crystal; system; method; remark; result
breakdown of CH3C(C)C already adsorbed on rhodium (111) into CH3CC* and adsorbed C; -; harmonic transition-state theory on optB88-vdW//rev-vdW-DF2; the same calculation in rev-vdW-DF2 missed its lab check on barriers; "log10 of the rate constant of the forward reaction in s⁻¹ at 200 °C 2.7; log10 of the rate constant of the forward reaction in s⁻¹ at 300 °C 4.6; log10 of the rate constant of the forward reaction in s⁻¹ at 400 °C 6.0; log10 of the backward rate constant in site⁻¹ s⁻¹ at 300 °C and unit coverages 4.5"
dissociation of adsorbed cyclo[CH(SiCl2)CHCHCHCH] into adsorbed Cp and adsorbed SiCl2 on Si-terminated C54-TiSi2(111); -; harmonic transition-state theory on rev-vdW-DF2; this method missed its lab check on barriers; "log10 of the rate constant of the forward reaction in s⁻¹ at 200 °C 8.9; log10 of the rate constant of the forward reaction in s⁻¹ at 300 °C 9.6; log10 of the rate constant of the forward reaction in s⁻¹ at 400 °C 10.0"
reaction Ti(N(CH3)2)2(NH3)Cl2* → Ti(N(CH3)2)2Cl2* + NH3* on N/Ti-terminated TiN(100); -; harmonic transition-state theory on r2SCAN+rVV10//rev-vdW-DF2; the same calculation in rev-vdW-DF2 missed its lab check on barriers; "log10 of the rate constant of the forward reaction in s⁻¹ at 200 °C -0.4; log10 of the rate constant of the forward reaction in s⁻¹ at 300 °C 2.1; log10 of the rate constant of the forward reaction in s⁻¹ at 400 °C 3.8; log10 of the backward rate constant in site⁻¹ s⁻¹ at 300 °C and unit coverages 2.6"
dissociation of adsorbed CH2CHNH2 into adsorbed CH2CHNH and H on the Al/Ni-terminated NiAl(110) surface; -; harmonic transition-state theory on rev-vdW-DF2; this method missed its lab check on barriers; "log10 of the rate constant of the forward reaction in s⁻¹ at 200 °C 5.9; log10 of the rate constant of the forward reaction in s⁻¹ at 300 °C 7.1; log10 of the rate constant of the forward reaction in s⁻¹ at 400 °C 8.0; log10 of the backward rate constant in site⁻¹ s⁻¹ at 300 °C and unit coverages 4.8; log₁₀ of the surface reaction probability per collision from the gas phase at 300 °C -3.7"
surface reaction CHCHCHCC(ads) + O(ads) → CCHCHCC(ads) + OH(ads) on Mo(111); -; harmonic transition-state theory on RPBE//rev-vdW-DF2; -; "log10 k_fwd (s⁻¹ per site, unit coverages) at 200 °C 6.2; log10 k_fwd (s⁻¹ per site, unit coverages) at 300 °C 7.4; log10 k_fwd (s⁻¹ per site, unit coverages) at 400 °C 8.3; log10 of the backward rate constant in site⁻¹ s⁻¹ at 300 °C and unit coverages 10.8"
bond scission step MoONCl3* → MoOCl3* + N* on the Mo/N-terminated (001) facet of β-Mo2N; -; harmonic transition-state theory on optB88-vdW//rev-vdW-DF2; "the same calculation in rev-vdW-DF2 missed its lab check on barriers; the saddle has no imaginary mode on a rigid slab; the program warned about an electronic state"; "log10 of the rate constant of the forward reaction in s⁻¹ at 200 °C -3.8; log10 of the rate constant of the forward reaction in s⁻¹ at 300 °C -0.9; log10 of the rate constant of the forward reaction in s⁻¹ at 400 °C 1.1; log10 of the backward rate constant in site⁻¹ s⁻¹ at 300 °C and unit coverages -13.0"
reaction MoO2Br2* + SiCl3* → MoO2Br* + SiBrCl3* on the Si-terminated tetragonal MoSi2(112) surface; -; harmonic transition-state theory on optB88-vdW//rev-vdW-DF2; "the same calculation in rev-vdW-DF2 missed its lab check on barriers; further bonds break past the saddle"; "log10 k_fwd (s⁻¹ per site, unit coverages) at 200 °C 4.0; log10 k_fwd (s⁻¹ per site, unit coverages) at 300 °C 5.5; log10 k_fwd (s⁻¹ per site, unit coverages) at 400 °C 6.6"
reaction Ru(EtCp)2* + O* → Ru(cyclo[C(CHCH3)CHCHCHCH])(EtCp)* + OH* on Ru(0001); -; harmonic transition-state theory on RPBE//rev-vdW-DF2; no saddle, and the path may rise further; "log10 k_fwd (s⁻¹ per site, unit coverages) at 200 °C -2.7; log10 k_fwd (s⁻¹ per site, unit coverages) at 300 °C 0.0; log10 k_fwd (s⁻¹ per site, unit coverages) at 400 °C 2.0; log10 of the backward rate constant in site⁻¹ s⁻¹ at 300 °C and unit coverages -2.3"
loss of one H atom from adsorbed CH2NH2 to the Cu(111) surface, leaving CH2NH* and H*; -; harmonic transition-state theory on r2SCAN+rVV10//rev-vdW-DF2; the same calculation in rev-vdW-DF2 missed its lab check on barriers; "log10 of the rate constant of the forward reaction in s⁻¹ at 200 °C 2.5; log10 of the rate constant of the forward reaction in s⁻¹ at 300 °C 4.7; log10 of the rate constant of the forward reaction in s⁻¹ at 400 °C 6.2; log10 of the backward rate constant in site⁻¹ s⁻¹ at 300 °C and unit coverages 3.7"
dissociation of adsorbed SiClI into adsorbed SiI and Cl on the Ni/Si-terminated NiSi(111) surface; -; harmonic transition-state theory on rev-vdW-DF2; "this method missed its lab check on barriers; the surface itself rearranges; a bond is so stretched that an adsorbate may be little more than its pieces; no saddle, as the path falls straight to the products; further bonds break past the saddle"; "log10 of the rate constant of the forward reaction in s⁻¹ at 200 °C 10.7; log10 of the rate constant of the forward reaction in s⁻¹ at 300 °C 11.0; log10 of the rate constant of the forward reaction in s⁻¹ at 400 °C 11.2"
reaction Ta(N(CH3)2)2N* + H* → Ta(N(CH3)2)N* + HN(CH3)2* on N-terminated ε-TaN(10-11); -; harmonic transition-state theory on RPBE//rev-vdW-DF2; "the saddle is only one stage's, and another may be higher; DFT didn't follow the whole path"; "log10 k_fwd (s⁻¹ per site, unit coverages) at 200 °C -9.8; log10 k_fwd (s⁻¹ per site, unit coverages) at 300 °C -5.7; log10 k_fwd (s⁻¹ per site, unit coverages) at 400 °C -2.8; log10 of the backward rate constant in site⁻¹ s⁻¹ at 300 °C and unit coverages 2.6"
reaction Ir(cod)(Cp)* → Ir(cyclo[CCH2CH2CHCHCH2CH2CH])(Cp)* + H* on Ir(111); cod: 1,5-cyclooctadiene; harmonic transition-state theory on rev-vdW-DF2; this method missed its lab check on barriers; "log10 of the rate constant of the forward reaction in s⁻¹ at 200 °C 9.7; log10 of the rate constant of the forward reaction in s⁻¹ at 300 °C 10.1; log10 of the rate constant of the forward reaction in s⁻¹ at 400 °C 10.4; log10 of the backward rate constant in site⁻¹ s⁻¹ at 300 °C and unit coverages -12.5; log₁₀ of the surface reaction probability per collision from the gas phase at 300 °C 0.0"